Computed values

the fcc Cu(111) / 6.8 F atoms per nm² / hcp Ru(0001) junction, listed from the bottom up, matched at 13:12 surface cells, strained by up to 1.4%, each crystal's close-packed rows turned from the last one's by 16° / PBEsol (remark: the same calculation in r2SCAN missed its lab check; an idealized interface; the parted faces rebuild; a lower structure may exist) / smallest work of separation among the possible fracture planes 1.53 J/m²
coincidence interface of NiAl(110) with N-terminated wurtzite AlN(000-1), matched at 8:11 surface cells, rotated by 12.4°, AlN strained by 3.7% and -2.7% / r²SCAN (remark: this method missed its lab check; an idealized interface; the partner is strained, as a thick film wouldn't be; a lower structure may exist) / separation energy of the interface, with interfacial atoms staying on their original sides 3.96 J/m²
Σ9 (221)[1-10] symmetric tilt grain boundary in rock-salt TiN / RPBE (remark: not checked against measurements) / work of separation, W_sep 2.31 J/m²
the Σ3 (11-1)/(-1-15)[1-10] asymmetric tilt grain boundary in diamond-cubic Ge / HSE06 (remark: not checked against measurements; may not be converged; may depend on the cell's size) / work of separation, W_sep 1.86 J/m²
the Σ37 (750)[001] symmetric tilt grain boundary in bcc Nb / RPBE (remark: not checked against measurements) / work of separation, W_sep 3.28 J/m²
Σ = 51 (551) STGB (tilt axis [1-10]) in fcc-Ag / r²SCAN (remark: not checked against measurements) / work of separation, W_sep 1.67 J/m²
the Ti-terminated C49 TiSi2(010) / 8 F atoms per nm² / Si2-terminated C49 TiSi2(010) junction, listed from the bottom up, close-packed rows parallel / PBEsol (remark: the same calculation in r2SCAN missed its lab check; an idealized interface; the parted faces rebuild) / smallest work of separation among the possible fracture planes 1.06 J/m²
(310) twin boundary in monoclinic HfO2 / HSE06 (remark: not checked against measurements; a lower structure may exist) / work of separation, W_sep 2.50 J/m²